Calculated properties

monoclinic Hf2PtSe4Te2 (space group Cm, no. 8); HSE06+D3; lattice constant a: 19.04 Å; lattice constant b: 3.804 Å; lattice constant c: 6.392 Å; density: 8.060 g/cm³; mean distance to the nearest neighbour: 2.606 Å; β of the conventional cell: 91.21 °
monoclinic NNbO3Zr (100) surface (space group P2_1, no. 4), 5.0 Å thick film; OFR2; ionization energy: 6.70 eV
Zn2SnSiAs4 (space group I-42m); optPBE-vdW (remark: doubtful: it includes the strain energy of another functional's geometry); formation energy: -0.16 eV/atom
monoclinic O5PVZn (space group C2/c, no. 15), neutral Va_P defect, 32 atoms/cell; HSE06 hybrid DFT; theoretical widest gap near the Fermi level: 1.324 eV; theoretical gap between filled and empty levels: 1.161 eV; net spin moment of the cell: 3 μB; largest spin moment on one atom: 0.789 μB
GeTe (space group P3m1), sheet, 3 layers; r²SCAN+rVV10 (remark: doubtful); electron affinity: 4.41 eV; vs experimental value: GeTe (R3m): electron affinity = 4.2 eV (2e+20 carriers per cm³, from Al-Al2O3-GeTe junction, tunnelling)
1T-HfSe2 (space group P-3m1), sheet, 4 layers; rev-vdW-DF2; ionization energy: 5.66 eV
Ge6SSe4Te (space group P1), neutral Te interstitial, 24-atom cell; DFT (PBEsol); largest shift of a host atom: 1.931 Å
trigonal hafnium zirconium molybdenum nitride HfZr4MoN6 (space group P3m1, no. 156), Pb_Zr defect (site 1 of 4), substitution level 1/16; DFT (PBEsol); substitution energy: 5.96 eV
cubic nickel indium carbide Ni6In2C (space group Fm-3m, no. 225), neutral V_C defect, 36-atom supercell, referenced to the pure elements; r2SCAN meta-GGA; formation energy: 0.53 eV
tetragonal strontium manganese iridium phosphide SrMnIrP2 (100) surface (space group I-4m2, no. 119), 7.9 Å thick film; BLYP; theoretical band gap: 0.00 eV
CF2Ti2 MXene, neutral F_i defect, 35-atom supercell, referenced to the pure elements; rVV10; formation energy: -2.33 eV
monoclinic AgCNO (space group P2_1/m, no. 11), Be_N defect, substitution level 1/12; rVV10; net spin moment of the cell: 1 μB; largest spin moment on one atom: 0.080 μB
hexagonal zirconium iron antimonide Zr6FeSb2 (space group P-62m, no. 189), Ti_Zr defect (13-fold site), 8.33% Ti substitution; r2SCAN meta-GGA; lattice constant a: 7.783 Å; lattice constant c: 3.596 Å; mean distance from the doped site to its 13 nearest neighbours: 3.194 Å; change in volume per atom: -1.281 %
Au5Cu3 (space group Cmmm), neutral Cu vacancy (next to 10 Au and 2 Cu), 32-atom cell, Au-rich; PET-OMAD-S (machine-learned potential); formation energy: 0.47 eV
hexagonal titanium bismuth phosphide Ti6Bi2P (space group P-62m, no. 189); MACE-MPA-0 (machine-learned potential) (remark: without LO-TO splitting); highest zone-center phonon frequency: 426 cm-1
trigonal lanthanum cobalt telluride La6CoTe2 (space group P31m, no. 157); r2SCAN meta-GGA; density of states within about 0.4 eV of the Fermi level: 1.038 states/eV per atom